Calculated properties

We ran ωB97X-D3(BJ) on gaseous Al(AsH3)⁺ (singlet, cation of: (arsine)aluminium) and found that its Al–As distance is 2.830 Å.